DFT results

hexagonal Ge3LaO13PbY3 in P6_3 | r²SCAN | formation enthalpy: -2.79 eV atom⁻¹
Pt3Ga2Al4 in P-3m1 | r²SCAN | formation enthalpy: -0.86 eV atom⁻¹
cubic LiN8Ti6 in Fm-3m | r²SCAN | formation enthalpy: -1.55 eV atom⁻¹
orthorhombic B4Hf3NZr in Pmmm | GGA-PBEsol | formation enthalpy: -1.16 eV atom⁻¹
Fe2Rh in I4/mmm | r²SCAN | formation enthalpy: -0.19 eV atom⁻¹
tetragonal C2Ce | r²SCAN | formation enthalpy: -0.31 eV atom⁻¹; vs measured: formation enthalpy = -97.1 kJ/mol (tetragonal, 298 K)
monoclinic AgCuF5 in C2/c | r²SCAN | formation enthalpy: -1.53 eV atom⁻¹
triclinic Hf3O16V4 in P-1, no spin | r²SCAN+U | formation enthalpy: -2.91 eV atom⁻¹
orthorhombic NiSSe in Imma | r²SCAN+rVV10 | formation enthalpy: -0.33 eV atom⁻¹
orthorhombic CdP in Pbca | r²SCAN+rVV10 | formation enthalpy: -0.13 eV atom⁻¹
cubic GeO3Sr | r²SCAN | formation enthalpy: -2.44 eV atom⁻¹
triclinic AgAlAsP3Si2 in P1 | r²SCAN | formation enthalpy: -0.28 eV atom⁻¹
orthorhombic Ag2O2Pd in Immm | HSE06+D3 | formation enthalpy: -0.17 eV atom⁻¹
monoclinic BiNa2SbSe4 in P2_1/c | r²SCAN | formation enthalpy: -0.79 eV atom⁻¹
monoclinic AtO6Si3 in C2/m | r²SCAN+rVV10 | formation enthalpy: -2.71 eV atom⁻¹
cubic O3Rb2Sn2 in I2_13 | r²SCAN | formation enthalpy: -1.57 eV atom⁻¹